Relaxed structures from a DFT study of these cases:
- interstitial F in Ta2AlC (P63/mmc)
- a neutral Al vacancy in Ta2AlC (P63/mmc)
- F trapped at a vacancy of Al in Ta2AlC (P63/mmc)
- a neutral C vacancy in Ta2AlC (P63/mmc)
- F trapped at a vacancy of C in Ta2AlC (P63/mmc); F next to 3 Ta and 3 Al
- a neutral Ta vacancy in Ta2AlC (P63/mmc)
- F trapped at a vacancy of Ta in Ta2AlC (P63/mmc)
- F migration by the interstitial mechanism in Ta2AlC (P63/mmc)

They can include metastable forms, forms that only their symmetry keeps from distorting, and reference structures, such as a clean host or a free molecule. Many lattices were held, and may come from another functional. Learned potentials proposed many of the starting structures, and made any amorphous part.

A supercell (32 Al, 32 C, 1 F and 64 Ta atoms), relaxed in r2SCAN:
129
Lattice="6.1563 10.663 0 -6.1563 10.663 0 0 0 13.9357" pbc="T T T"
C -1.535 7.999 0.003
C 1.536 7.999 0.003
C 0 10.659 0.004
Ta 0.001 1.769 1.216
Ta -1.544 4.438 1.246
Ta 1.544 4.438 1.246
Ta -3.081 7.098 1.243
Ta 3.082 7.098 1.243
Ta -4.617 9.76 1.248
Ta 4.617 9.759 1.247
Ta -3.072 12.432 1.246
Ta 0 12.434 1.245
Ta 3.073 12.432 1.246
Ta 0 7.096 1.27
Ta -1.542 9.767 1.269
Ta 1.543 9.766 1.269
Ta -1.539 15.096 1.258
Ta 1.54 15.096 1.258
Ta 0 17.763 1.259
F 0 1.764 3.485
Al 0.001 3.921 3.485
Al -1.595 6.264 3.485
Al 1.596 6.263 3.485
Al -3.07 8.817 3.485
Al 3.071 8.817 3.485
Al 0.001 8.888 3.485
Al -4.307 11.376 3.485
Al 4.307 11.374 3.485
Al -1.48 11.58 3.485
Al 1.481 11.579 3.485
Al -3.105 14.201 3.485
Al 0 14.228 3.485
Al 3.106 14.2 3.485
Al -1.53 16.88 3.485
Al 1.531 16.88 3.485
Al 0 19.582 3.485
Ta -1.544 4.438 5.723
Ta 1.545 4.438 5.723
Ta -3.081 7.098 5.726
Ta 0 7.096 5.7
Ta 3.082 7.098 5.727
Ta -4.616 9.76 5.722
Ta -1.542 9.767 5.7
Ta 1.543 9.766 5.701
Ta 4.617 9.759 5.722
Ta -3.072 12.432 5.723
Ta 0 12.434 5.724
Ta 3.073 12.432 5.723
Ta -1.539 15.096 5.712
Ta 1.54 15.096 5.711
Ta 0 17.763 5.711
Ta 0 1.769 5.753
C 0 0.006 6.981
C -1.533 2.663 6.981
C 1.534 2.663 6.981
C 0 5.335 6.977
C -1.535 7.999 6.966
C 1.536 7.999 6.967
C -3.075 10.662 6.977
C 0 10.659 6.965
C 3.076 10.662 6.977
C -1.535 13.332 6.979
C 1.536 13.332 6.98
C -3.074 15.996 6.981
C 0.001 15.995 6.971
C 3.075 15.996 6.98
C -1.537 18.656 6.981
C 1.538 18.656 6.98
Ta 0 3.569 8.239
Ta -1.539 6.233 8.232
Ta 1.54 6.233 8.233
Ta -3.074 8.895 8.233
Ta 0 8.896 8.227
Ta 3.075 8.895 8.234
Ta -4.612 11.558 8.239
Ta -1.535 11.56 8.233
Ta 1.536 11.559 8.233
Ta 4.613 11.558 8.239
Ta -3.08 14.225 8.234
Ta 0 14.229 8.233
Ta 3.081 14.225 8.234
Ta -1.537 16.893 8.235
Ta 1.538 16.893 8.234
Ta 0 19.563 8.235
Al 0 1.775 10.453
Al -1.541 4.451 10.453
Al 1.542 4.451 10.453
Al -3.078 7.109 10.453
Al 0 7.114 10.453
Al 3.079 7.109 10.453
Al -4.611 9.77 10.453
Al -1.534 9.772 10.453
Al 1.535 9.772 10.453
Al 4.612 9.77 10.453
Al -3.07 12.436 10.453
Al 0 12.439 10.453
Al 3.07 12.437 10.453
Al -1.542 15.101 10.453
Al 1.543 15.102 10.453
Al 0.001 17.779 10.453
Ta 0 3.569 12.666
Ta -1.539 6.233 12.673
Ta 1.54 6.233 12.673
Ta -3.074 8.895 12.672
Ta 0 8.896 12.678
Ta 3.075 8.895 12.672
Ta -4.612 11.558 12.666
Ta -1.535 11.559 12.672
Ta 1.536 11.559 12.672
Ta 4.613 11.558 12.666
Ta -3.08 14.225 12.671
Ta 0 14.229 12.672
Ta 3.081 14.225 12.671
Ta -1.537 16.893 12.671
Ta 1.538 16.893 12.671
Ta 0 19.563 12.671
C 0 0.006 13.924
C -1.533 2.663 13.924
C 1.534 2.663 13.924
C 0 5.335 13.928
C -3.075 10.662 13.928
C 3.076 10.662 13.928
C -1.535 13.332 13.926
C 1.536 13.332 13.926
C -3.074 15.996 13.925
C 0 15.995 13.934
C 3.075 15.996 13.925
C -1.537 18.656 13.925
C 1.538 18.656 13.925

A supercell (31 Al, 32 C, 1 F and 64 Ta atoms), relaxed in r2SCAN:
128
Lattice="6.1563 10.663 0 -6.1563 10.663 0 0 0 13.9357" pbc="T T T"
C 0 0.013 0.009
C -3.066 5.324 0.012
C 3.062 5.322 0.008
C -4.616 7.998 0.002
C 4.618 8 0
C 0.001 10.664 0.001
C 3.075 10.661 0.006
C -1.539 13.328 0
C 1.536 13.327 0.007
C 0.003 15.993 0.002
Ta 0 1.77 1.246
Ta -1.533 4.434 1.244
Ta 1.524 4.429 1.233
Ta -1.543 9.764 1.245
Ta -3.08 7.105 1.263
Ta -0.007 7.103 1.253
Ta 3.079 7.105 1.261
Ta -4.615 9.761 1.263
Ta 1.536 9.763 1.268
Ta 4.616 9.761 1.261
Ta -3.082 12.425 1.253
Ta -0.004 12.43 1.266
Ta 3.081 12.433 1.263
Ta -1.536 15.098 1.26
Ta 1.533 15.099 1.259
Ta -0.003 17.762 1.263
F 1.516 4.426 3.485
Al -1.516 6.133 3.485
Al 1.513 6.473 3.485
Al -3.08 8.883 3.485
Al -0.048 8.908 3.485
Al 3.112 8.935 3.485
Al -1.543 11.497 3.485
Al -4.683 11.613 3.485
Al 1.558 11.562 3.485
Al 4.677 11.625 3.485
Al -2.879 14.069 3.485
Al 0.055 14.223 3.485
Al 3.171 14.233 3.485
Al -1.564 16.871 3.485
Al 1.545 16.884 3.485
Al 0.003 19.555 3.485
Ta 0 1.77 5.724
Ta -1.533 4.434 5.725
Ta 1.524 4.429 5.737
Ta -3.08 7.105 5.707
Ta -0.007 7.103 5.717
Ta 3.079 7.105 5.709
Ta -4.615 9.761 5.707
Ta -1.543 9.764 5.725
Ta 1.536 9.763 5.702
Ta 4.616 9.761 5.709
Ta -3.082 12.425 5.716
Ta -0.004 12.43 5.703
Ta 3.081 12.433 5.707
Ta -1.536 15.098 5.71
Ta 1.533 15.099 5.711
Ta -0.003 17.762 5.707
C 0 0.013 6.961
C 1.541 2.671 6.981
C -3.066 5.324 6.958
C 0.005 5.331 6.982
C 3.062 5.322 6.962
C -4.616 7.998 6.968
C -1.545 7.998 6.979
C 1.538 7.999 6.971
C 4.618 8 6.969
C -3.081 10.656 6.979
C 0.001 10.664 6.969
C 3.075 10.661 6.963
C -1.539 13.328 6.969
C 1.536 13.327 6.963
C 4.611 13.325 6.978
C 0.003 15.993 6.968
Ta -0.005 3.558 8.236
Ta -1.537 6.225 8.23
Ta 1.542 6.231 8.231
Ta -3.083 8.892 8.235
Ta 0 8.896 8.231
Ta 3.079 8.896 8.228
Ta -4.619 11.563 8.233
Ta -1.539 11.56 8.232
Ta 1.539 11.56 8.226
Ta 4.612 11.557 8.233
Ta -3.075 14.224 8.232
Ta 0 14.225 8.229
Ta 3.072 14.221 8.23
Ta -1.541 16.89 8.226
Ta 1.54 16.888 8.224
Ta -0.002 19.561 8.227
Al -0.007 1.77 10.453
Al -1.548 4.436 10.453
Al 1.543 4.441 10.453
Al -3.084 7.1 10.453
Al 0.001 7.111 10.453
Al 3.085 7.113 10.453
Al -4.627 9.781 10.453
Al -1.542 9.777 10.453
Al 1.544 9.779 10.453
Al 4.618 9.772 10.453
Al -3.076 12.44 10.453
Al 0.003 12.443 10.453
Al 3.075 12.44 10.453
Al -1.534 15.107 10.453
Al 1.534 15.106 10.453
Al -0.003 17.77 10.453
Ta -0.005 3.558 12.67
Ta -1.537 6.225 12.675
Ta 1.542 6.231 12.674
Ta -3.083 8.892 12.671
Ta 0 8.896 12.674
Ta 3.079 8.896 12.677
Ta -4.619 11.563 12.672
Ta -1.539 11.56 12.673
Ta 1.539 11.56 12.679
Ta 4.612 11.558 12.673
Ta -3.075 14.224 12.674
Ta 0 14.225 12.677
Ta 3.072 14.221 12.675
Ta -1.541 16.89 12.679
Ta 1.54 16.888 12.681
Ta -0.002 19.561 12.678
C 1.541 2.671 13.925
C 0.004 5.331 13.923
C -1.545 7.998 13.926
C 1.538 7.999 13.934
C -3.081 10.656 13.926
C 4.611 13.325 13.928

A supercell (31 Al, 32 C, 1 F and 64 Ta atoms), relaxed in r2SCAN:
128
Lattice="6.1563 10.663 0 -6.1563 10.663 0 0 0 13.9357" pbc="T T T"
C 0 0.012 0.013
C -3.066 5.323 0.015
C 0 5.336 0.006
C 3.065 5.323 0.015
C -1.539 7.996 0.002
C 1.538 7.996 0.002
C -3.08 10.663 0.003
C 0 10.663 0
C 3.079 10.663 0.003
C -4.613 13.326 0.009
C -1.541 13.328 0.004
C 1.54 13.328 0.004
C 4.612 13.326 0.009
Ta 0 1.766 1.261
Ta -1.537 4.435 1.26
Ta 1.536 4.435 1.26
Ta -3.085 7.109 1.259
Ta 0 7.098 1.272
Ta 3.084 7.109 1.259
Ta -4.614 9.754 1.259
Ta -1.54 9.766 1.26
Ta 1.539 9.766 1.26
Ta 4.613 9.754 1.259
Ta -3.082 12.431 1.272
Ta 0 12.431 1.257
Ta 3.081 12.431 1.272
Ta -1.529 15.1 1.256
Ta 1.528 15.1 1.256
Ta 0 17.764 1.254
Al -1.556 6.197 3.475
Al 1.555 6.197 3.475
Al -3.078 8.886 3.487
Al 0 8.88 3.484
Al 3.077 8.886 3.487
Al -4.651 11.544 3.474
Al 4.65 11.544 3.474
Al -1.544 11.551 3.484
Al 1.543 11.551 3.484
Al -3.093 14.245 3.476
Al -0.001 14.217 3.487
Al 3.092 14.245 3.475
Al -1.536 16.886 3.485
Al 1.535 16.886 3.485
Al 0 19.544 3.484
F -0.001 3.553 4.588
Ta -0.001 1.69 5.698
Ta -1.605 4.473 5.704
Ta 1.604 4.473 5.704
Ta -3.088 7.108 5.715
Ta 0 7.111 5.699
Ta 3.087 7.107 5.715
Ta -4.617 9.754 5.714
Ta -1.541 9.766 5.708
Ta 1.54 9.766 5.708
Ta 4.616 9.754 5.714
Ta -3.073 12.427 5.698
Ta 0 12.433 5.711
Ta 3.072 12.427 5.698
Ta -1.529 15.106 5.719
Ta 1.528 15.106 5.719
Ta 0 17.765 5.718
C -1.536 2.667 6.929
C 1.535 2.667 6.929
C -0.001 5.328 6.929
C -4.617 7.996 6.98
C -1.543 7.998 6.969
C 1.542 7.998 6.969
C 4.616 7.996 6.98
C -3.08 10.659 6.968
C 0 10.664 6.967
C 3.079 10.659 6.968
C -1.537 13.33 6.966
C 1.537 13.33 6.966
C -3.053 16.009 6.99
C 0 15.993 6.979
C 3.052 16.009 6.99
C 0 21.295 6.989
Ta 0 3.562 8.193
Ta -1.529 6.224 8.219
Ta 1.528 6.224 8.219
Ta -3.075 8.895 8.234
Ta 0 8.893 8.222
Ta 3.074 8.895 8.234
Ta -4.615 11.57 8.221
Ta -1.541 11.56 8.225
Ta 1.54 11.56 8.225
Ta 4.614 11.57 8.221
Ta -3.087 14.215 8.22
Ta 0 14.217 8.234
Ta 3.086 14.215 8.22
Ta -1.543 16.885 8.234
Ta 1.542 16.885 8.234
Ta -0.001 19.562 8.236
Al 0 1.788 10.448
Al -1.528 4.431 10.449
Al 1.527 4.431 10.449
Al -3.072 7.106 10.452
Al 0 7.111 10.453
Al 3.071 7.106 10.452
Al -4.619 9.788 10.452
Al -1.535 9.78 10.453
Al 1.534 9.78 10.453
Al 4.618 9.788 10.452
Al -3.081 12.44 10.452
Al -0.001 12.435 10.452
Al 3.08 12.44 10.452
Al -1.547 15.095 10.452
Al 1.546 15.095 10.452
Al -0.001 17.771 10.465
Ta 0 3.559 12.69
Ta -1.536 6.226 12.682
Ta 1.535 6.226 12.682
Ta -3.078 8.895 12.671
Ta -0.001 8.894 12.679
Ta 3.077 8.895 12.671
Ta -4.617 11.563 12.678
Ta -1.541 11.56 12.678
Ta 1.54 11.56 12.677
Ta 4.617 11.563 12.678
Ta -3.081 14.22 12.68
Ta 0 14.222 12.672
Ta 3.08 14.22 12.68
Ta -1.545 16.886 12.676
Ta 1.544 16.886 12.676
Ta 0 19.563 12.673
C 4.617 7.996 13.927
C -0.001 15.994 13.929
C 1.539 18.659 13.927

A supercell (32 Al, 31 C, 1 F and 64 Ta atoms), relaxed in r2SCAN:
128
Lattice="6.1563 10.663 0 -6.1563 10.663 0 0 0 13.9357" pbc="T T T"
C -1.542 2.687 -0.001
C 1.542 2.687 -0.001
C -4.598 7.984 0
C 4.598 7.984 0
C -3.056 10.653 -0.001
C 3.056 10.653 -0.001
Ta 0 1.869 1.246
Ta -4.527 9.721 1.243
Ta 4.527 9.721 1.244
Ta -3.086 12.429 1.241
Ta 0 12.439 1.247
Ta 3.085 12.429 1.241
Ta -1.536 15.096 1.246
Ta 1.535 15.096 1.246
Ta 0 17.774 1.24
Ta -1.539 4.461 1.269
Ta 1.539 4.461 1.269
Ta -3.056 7.086 1.265
Ta 0 7.101 1.269
Ta 3.055 7.086 1.265
Ta -1.516 9.756 1.262
Ta 1.515 9.756 1.263
F 0 21.318 2.203
Al 0 3.544 3.478
Al -1.522 6.226 3.492
Al 1.521 6.226 3.492
Al -3.086 8.891 3.479
Al 0 8.864 3.492
Al 3.085 8.891 3.479
Al -1.516 11.563 3.486
Al 1.515 11.563 3.486
Al -4.419 11.681 3.548
Al 4.419 11.682 3.547
Al -3.055 14.237 3.486
Al 0 14.221 3.489
Al 3.054 14.237 3.486
Al -1.545 16.854 3.486
Al 1.544 16.854 3.486
Al 0 19.308 3.546
Ta 0 1.77 5.68
Ta -1.545 4.433 5.709
Ta 1.544 4.433 5.709
Ta -3.082 7.096 5.708
Ta 0 7.1 5.72
Ta 3.081 7.096 5.708
Ta -4.618 9.766 5.679
Ta -1.538 9.771 5.711
Ta 1.537 9.771 5.711
Ta 4.617 9.765 5.679
Ta 0 12.435 5.728
Ta -1.537 15.096 5.729
Ta 1.536 15.096 5.729
Ta 0 17.73 5.749
Ta -3.047 12.451 5.752
Ta 3.047 12.451 5.752
C 0 0.001 6.943
C -1.536 2.666 6.968
C 1.535 2.666 6.968
C -3.078 5.332 6.982
C 0 5.328 6.968
C 3.078 5.332 6.982
C -4.616 8 6.966
C -1.542 7.998 6.968
C 1.541 7.998 6.968
C 4.615 8 6.966
C -3.08 10.66 6.967
C 0 10.662 6.981
C 3.08 10.66 6.967
C -1.528 13.335 7.006
C 1.528 13.335 7.006
C 0 15.982 7.004
Ta 0 3.562 8.226
Ta -1.537 6.23 8.234
Ta 1.536 6.23 8.234
Ta -3.079 8.893 8.225
Ta 0 8.892 8.233
Ta 3.079 8.893 8.225
Ta -4.624 11.556 8.219
Ta -1.543 11.553 8.245
Ta 1.542 11.553 8.245
Ta 4.624 11.556 8.219
Ta -3.086 14.228 8.246
Ta 3.085 14.228 8.246
Ta -1.544 16.898 8.246
Ta 1.543 16.898 8.246
Ta 0 19.565 8.219
Ta 0 14.227 8.255
Al -4.631 9.777 10.449
Al 4.63 9.777 10.45
Al 0 1.764 10.45
Al -1.533 4.441 10.454
Al 1.532 4.441 10.454
Al -3.078 7.118 10.454
Al 0 7.107 10.454
Al 3.078 7.118 10.454
Al -1.546 9.766 10.454
Al 1.546 9.767 10.454
Al -3.126 12.413 10.467
Al 0 12.433 10.458
Al 3.126 12.412 10.467
Al -1.547 15.116 10.458
Al 1.546 15.116 10.458
Al 0 17.826 10.468
Ta 0 3.553 12.679
Ta -1.54 6.228 12.674
Ta 1.54 6.228 12.674
Ta -3.083 8.894 12.673
Ta 0 8.892 12.672
Ta 3.083 8.894 12.674
Ta -4.646 11.537 12.705
Ta 4.646 11.537 12.706
Ta -1.544 11.557 12.67
Ta 1.543 11.557 12.67
Ta -3.078 14.224 12.669
Ta 0 14.225 12.653
Ta 3.078 14.224 12.669
Ta -1.535 16.892 12.664
Ta 1.535 16.892 12.664
Ta 0 19.587 12.702
C 0 5.341 13.928
C -1.53 7.991 13.929
C 1.529 7.991 13.929
C 0 10.668 13.924
C -1.53 13.334 13.919
C 1.53 13.334 13.919
C -3.074 15.992 13.924
C 0 15.984 13.921
C 3.074 15.992 13.924

A supercell (32 Al, 31 C, 1 F and 64 Ta atoms), relaxed in r2SCAN:
128
Lattice="6.1563 10.663 0 -6.1563 10.663 0 0 0 13.9357" pbc="T T T"
C -0.001 10.664 0.008
C -4.611 13.325 0.005
C 4.61 13.326 0.005
Ta -0.001 1.384 0.995
Ta -1.651 4.485 1.183
Ta 1.649 4.485 1.184
Ta -3.073 12.428 1.24
Ta 3.071 12.428 1.24
Ta -1.52 15.113 1.248
Ta 1.518 15.113 1.248
Ta -0.001 17.785 1.248
Ta -3.085 7.113 1.258
Ta -0.001 7.078 1.271
Ta 3.084 7.113 1.258
Ta -4.571 9.739 1.283
Ta 4.57 9.739 1.283
Ta -1.523 9.755 1.266
Ta 1.521 9.755 1.266
Ta -0.001 12.441 1.266
F 0.001 3.314 2.094
Al -1.551 6.208 3.489
Al 1.549 6.208 3.489
Al -3.073 8.889 3.491
Al -0.001 8.864 3.492
Al 3.072 8.889 3.491
Al -4.656 11.549 3.482
Al -1.544 11.55 3.488
Al 1.543 11.55 3.488
Al 4.655 11.55 3.482
Al -3.063 14.217 3.482
Al -0.001 14.23 3.487
Al 3.062 14.217 3.482
Al -1.533 16.895 3.484
Al 1.532 16.895 3.484
Al -0.001 19.536 3.486
Al -0.001 3.666 3.803
Ta -0.001 1.766 5.726
Ta -3.081 7.103 5.716
Ta -0.001 7.102 5.729
Ta 3.08 7.103 5.716
Ta -4.615 9.768 5.706
Ta -1.536 9.766 5.711
Ta 1.535 9.766 5.711
Ta 4.613 9.768 5.706
Ta -3.073 12.434 5.723
Ta -0.001 12.433 5.71
Ta 3.071 12.434 5.724
Ta -1.537 15.101 5.714
Ta 1.535 15.101 5.714
Ta -0.001 17.762 5.718
Ta -1.57 4.456 5.762
Ta 1.568 4.455 5.761
C -0.001 0 6.971
C -0.001 5.34 6.998
C -4.619 8.002 6.973
C -1.54 7.999 6.976
C 1.539 7.999 6.976
C 4.617 8.002 6.973
C -3.078 10.665 6.97
C -0.001 10.665 6.969
C 3.076 10.665 6.97
C -4.612 13.329 6.988
C -1.539 13.33 6.975
C 1.538 13.33 6.975
C 4.611 13.329 6.988
C -3.061 16.006 7
C -0.001 16 6.981
C 3.06 16.006 7
Ta -0.001 3.565 8.239
Ta -1.544 6.238 8.25
Ta 1.543 6.238 8.25
Ta -3.077 8.898 8.229
Ta -0.001 8.899 8.234
Ta 3.075 8.898 8.229
Ta -4.614 11.559 8.238
Ta -1.537 11.558 8.23
Ta 1.536 11.558 8.231
Ta 4.613 11.559 8.239
Ta -3.07 14.226 8.248
Ta -0.001 14.227 8.23
Ta 3.069 14.226 8.248
Ta -1.531 16.904 8.246
Ta 1.53 16.904 8.246
Ta -0.001 19.564 8.227
Al -0.001 1.769 10.444
Al -4.623 9.771 10.445
Al 4.622 9.771 10.445
Al -1.533 4.433 10.456
Al 1.531 4.433 10.456
Al -3.079 7.127 10.456
Al -0.001 7.125 10.452
Al 3.077 7.127 10.456
Al -1.541 9.775 10.456
Al 1.54 9.775 10.456
Al -3.077 12.418 10.451
Al -0.001 12.439 10.452
Al 3.075 12.418 10.451
Al -1.523 15.114 10.452
Al 1.522 15.114 10.452
Al -0.001 17.86 10.472
Ta -4.592 11.551 12.644
Ta 4.59 11.551 12.644
Ta -3.062 14.206 12.647
Ta 3.06 14.206 12.647
Ta -0.001 3.535 12.693
Ta -1.532 6.228 12.665
Ta 1.531 6.228 12.665
Ta -3.083 8.899 12.681
Ta -0.001 8.887 12.682
Ta 3.081 8.899 12.681
Ta -1.527 11.555 12.683
Ta 1.525 11.555 12.683
Ta -0.001 14.228 12.664
Ta -1.532 16.905 12.66
Ta 1.531 16.905 12.66
Ta -0.001 19.634 12.712
C -0.001 5.313 13.933
C -4.617 7.998 13.924
C -1.536 7.99 13.934
C 1.534 7.99 13.934
C 4.616 7.998 13.924
C -3.058 10.653 13.932
C 3.057 10.653 13.932
C -1.532 13.332 13.93
C 1.531 13.332 13.93
C -3.042 16.013 13.888
C -0.001 16 13.919
C 3.041 16.013 13.888

A supercell (32 Al, 32 C, 1 F and 63 Ta atoms), relaxed in r2SCAN:
128
Lattice="6.1563 10.663 0 -6.1563 10.663 0 0 0 13.9357" pbc="T T T"
C -0.001 5.325 0.002
C -1.539 7.999 0.002
C 1.538 7.999 0.002
C -3.084 10.665 0.002
C -0.001 10.661 0
C 3.083 10.665 0.002
C -4.603 13.338 0.023
C 4.602 13.338 0.023
C -0.001 15.994 0.004
C -0.001 21.303 0.016
Ta -1.545 4.41 1.228
Ta 1.543 4.41 1.229
Ta -4.648 9.78 1.221
Ta 4.647 9.78 1.221
Ta -0.001 12.441 1.245
Ta -3.101 12.456 1.226
Ta 3.099 12.456 1.225
Ta -3.086 7.098 1.251
Ta -0.001 7.097 1.267
Ta 3.085 7.098 1.251
Ta -1.543 9.771 1.26
Ta 1.542 9.771 1.26
Ta -1.538 15.099 1.265
Ta 1.536 15.099 1.265
Ta -0.001 17.76 1.266
F 0.001 1.773 3.447
Al -0.001 3.793 3.454
Al -1.584 6.245 3.484
Al 1.583 6.245 3.484
Al -3.081 8.833 3.485
Al 3.08 8.833 3.485
Al -0.001 8.887 3.482
Al -4.413 11.434 3.451
Al 4.412 11.434 3.451
Al -1.498 11.578 3.484
Al 1.497 11.578 3.484
Al -3.13 14.186 3.476
Al -0.001 14.217 3.486
Al 3.128 14.186 3.476
Al -1.538 16.881 3.485
Al 1.537 16.881 3.485
Al -0.001 19.604 3.476
Ta -1.54 4.435 5.719
Ta 1.539 4.435 5.719
Ta -3.079 7.101 5.726
Ta -0.001 7.098 5.703
Ta 3.078 7.101 5.726
Ta -4.618 9.765 5.718
Ta -1.543 9.767 5.703
Ta 1.542 9.767 5.703
Ta 4.617 9.765 5.718
Ta -3.078 12.431 5.718
Ta -0.001 12.431 5.726
Ta 3.077 12.431 5.718
Ta -1.544 15.094 5.707
Ta 1.543 15.094 5.707
Ta -0.001 17.768 5.706
Ta 0 1.769 5.751
C -0.001 0.003 6.981
C -1.537 2.663 6.981
C 1.536 2.663 6.981
C -0.001 5.333 6.978
C -1.536 7.999 6.97
C 1.535 7.999 6.97
C -3.078 10.662 6.977
C -0.001 10.658 6.969
C 3.077 10.662 6.976
C -1.541 13.331 6.976
C 1.54 13.331 6.976
C -3.077 15.992 6.976
C -0.001 15.994 6.963
C 3.076 15.992 6.976
C -1.537 18.658 6.977
C 1.536 18.658 6.977
Ta -0.001 3.564 8.24
Ta -1.539 6.229 8.236
Ta 1.538 6.229 8.236
Ta -3.077 8.893 8.236
Ta -0.001 8.894 8.231
Ta 3.076 8.893 8.235
Ta -4.616 11.557 8.239
Ta -1.538 11.558 8.234
Ta 1.537 11.557 8.234
Ta 4.615 11.557 8.239
Ta -3.081 14.224 8.24
Ta -0.001 14.226 8.225
Ta 3.08 14.224 8.24
Ta -1.539 16.89 8.227
Ta 1.538 16.89 8.228
Ta -0.001 19.559 8.242
Al -1.525 15.113 10.446
Al 1.524 15.113 10.446
Al -0.001 17.759 10.447
Al -0.001 1.776 10.462
Al -1.522 4.437 10.465
Al 1.521 4.437 10.465
Al -3.082 7.11 10.455
Al 0 7.111 10.458
Al 3.081 7.11 10.455
Al -4.615 9.79 10.465
Al -1.54 9.774 10.458
Al 1.539 9.774 10.458
Al 4.614 9.79 10.465
Al -3.094 12.426 10.464
Al -0.001 12.442 10.456
Al 3.093 12.426 10.464
Ta -0.001 19.519 12.645
Ta -0.001 3.517 12.732
Ta -1.534 6.22 12.681
Ta 1.533 6.22 12.681
Ta -3.084 8.9 12.678
Ta -0.001 8.892 12.685
Ta 3.082 8.9 12.678
Ta -4.655 11.579 12.728
Ta -1.55 11.555 12.68
Ta 1.549 11.555 12.679
Ta 4.654 11.578 12.727
Ta -3.047 14.239 12.65
Ta -0.001 14.224 12.675
Ta 3.046 14.239 12.65
Ta -1.538 16.888 12.673
Ta 1.536 16.888 12.673
C -1.537 13.33 13.933
C 1.535 13.33 13.933
C -3.074 15.995 13.933
C 3.073 15.995 13.933
C -1.538 18.657 13.931
C 1.537 18.657 13.931
